Simulation summary

[HSE06] RuAg4O5 (P-1): ΔEf = -0.3 eV per atom
[r2SCAN+U] Mn2SiO6 (C2/m): ΔEf = -2.2 eV per atom
[r2SCAN] Y2Ca2O5 (P-1): ΔEf = -3.5 eV per atom
[r2SCAN] Ga4MnV7N4 (P63mc): ΔEf = -0.8 eV per atom